{"formula": "P63/mmc Zn(0001) on Pnma InSbS3(001)", "xc": "r²SCAN+rVV10", "smallest cross-interface atomic separation [Å]": 2.56, "interfacial dipole shift [eV]": -0.17}
{"formula": "a-Al₂O₃ with a crystalline HfAlN₂ overlayer, with 4.5 O/nm² at the interface", "xc": "r²SCAN with HSE06 band edges", "remark": "a learned potential made the glass; doubtful", "barrier height ΦBp [eV]": 4.898}